Relaxed structures from a DFT study of the reaction Rh(Me-amd)(CO)2* → Rh(Me-amd)(CO)* + CO* on Rh(111) precovered with 23.5 B per nm²

They can include metastable forms and reference structures, such as a clean host or a free molecule. Learned potentials proposed many of the starting structures, and made any amorphous part.

A slab (B37Rh100), relaxed in rev-vdW-DF2 with the first 50 atoms held:
137
Lattice="13.4753 0 0 -6.7377 11.67 0 0 0 27.5" pbc="T T F"
Rh 0 1.556 6
Rh 2.695 1.556 6
Rh 5.39 1.556 6
Rh 8.085 1.556 6
Rh 10.78 1.556 6
Rh -1.347 3.89 6
Rh 1.348 3.89 6
Rh 4.043 3.89 6
Rh 6.738 3.89 6
Rh 9.433 3.89 6
Rh -2.695 6.224 6
Rh 0 6.224 6
Rh 2.695 6.224 6
Rh 5.39 6.224 6
Rh 8.085 6.224 6
Rh -4.043 8.558 6
Rh -1.347 8.558 6
Rh 1.348 8.558 6
Rh 4.043 8.558 6
Rh 6.738 8.558 6
Rh -5.39 10.892 6
Rh -2.695 10.892 6
Rh 0 10.892 6
Rh 2.695 10.892 6
Rh 5.39 10.892 6
Rh 1.348 0.778 8.2
Rh 4.043 0.778 8.2
Rh 6.738 0.778 8.2
Rh 9.433 0.778 8.2
Rh 12.128 0.778 8.2
Rh 0 3.112 8.2
Rh 2.695 3.112 8.2
Rh 5.39 3.112 8.2
Rh 8.085 3.112 8.2
Rh 10.78 3.112 8.2
Rh -1.347 5.446 8.2
Rh 1.348 5.446 8.2
Rh 4.043 5.446 8.2
Rh 6.738 5.446 8.2
Rh 9.433 5.446 8.2
Rh -2.695 7.78 8.2
Rh 0 7.78 8.2
Rh 2.695 7.78 8.2
Rh 5.39 7.78 8.2
Rh 8.085 7.78 8.2
Rh -4.043 10.114 8.2
Rh -1.347 10.114 8.2
Rh 1.348 10.114 8.2
Rh 4.043 10.114 8.2
Rh 6.738 10.114 8.2
Rh 4.021 2.333 10.348
Rh 2.679 4.67 10.348
Rh -5.379 9.345 10.347
Rh 0.001 9.334 10.326
Rh 2.693 0.003 10.409
Rh 5.379 0.004 10.366
Rh 8.087 0.001 10.375
Rh 10.778 0.006 10.401
Rh 1.344 2.332 10.368
Rh 6.742 2.339 10.363
Rh 9.417 2.332 10.393
Rh 12.122 2.336 10.358
Rh -0.003 4.663 10.386
Rh 5.385 4.671 10.352
Rh 8.085 4.677 10.376
Rh 10.769 4.669 10.367
Rh -4.034 6.993 10.385
Rh -1.358 7.004 10.378
Rh 1.337 6.998 10.369
Rh 4.043 6.998 10.357
Rh 6.732 7.002 10.364
Rh -2.668 9.349 10.405
Rh 2.695 9.341 10.353
Rh 5.39 9.334 10.353
Rh 6.732 11.632 10.354
Rh -0.024 1.498 12.488
Rh 4.054 3.919 12.539
Rh -4.036 8.555 12.539
Rh -0.026 10.947 12.546
Rh 5.39 1.57 12.586
Rh 6.768 3.941 12.625
Rh 9.405 3.862 12.607
Rh 0.04 6.18 12.581
Rh 2.736 6.246 12.608
Rh 8.08 6.238 12.62
Rh 1.397 8.543 12.57
Rh 4.001 8.533 12.556
Rh 6.735 8.543 12.602
Rh 8.06 1.62 12.681
Rh 10.762 1.587 12.668
Rh -1.347 3.85 12.725
Rh 5.364 6.255 12.717
Rh -1.338 8.549 12.719
Rh -5.457 10.862 12.71
Rh 5.381 10.852 12.721
Rh 2.686 1.533 12.811
Rh 1.368 3.845 12.843
Rh -2.716 6.254 12.829
Rh 2.682 10.964 12.809
Rh -2.696 10.861 12.957
B -0.129 2.923 13.995
B 5.519 3.169 14.034
B 0.038 9.427 13.959
B 10.673 4.492 14.127
B 2.859 4.792 14.169
B 1.408 5.636 14.213
B -5.265 9.147 14.164
B 6.842 0.496 14.327
B 11.858 0.646 14.346
B 9.192 5.244 14.269
B -1.327 5.261 14.326
B 5.57 7.879 14.311
B 2.91 9.408 14.264
B 1.564 0.548 14.377
B 4.161 2.127 14.405
B 5.68 4.834 14.389
B 4.67 9.224 14.43
B 1.167 10.643 14.365
B 3.464 0.474 14.515
B 5.182 0.577 14.465
B 8.508 0.617 14.535
B 10.137 0.684 14.504
B -1.325 7.045 14.5
B 7.346 7.711 14.544
B 0.315 7.759 14.503
B -2.565 8.054 14.452
B -3.531 9.307 14.501
B -4.361 10.729 14.537
B 4.176 10.793 14.455
B -0.091 1.282 14.671
B 2.652 3.085 14.699
B 6.265 6.391 14.714
B 1.244 2.265 14.796
B 4.171 3.848 14.793
B 7.946 6.127 14.775
B 1.392 8.987 14.842
B 0.001 6.145 14.882
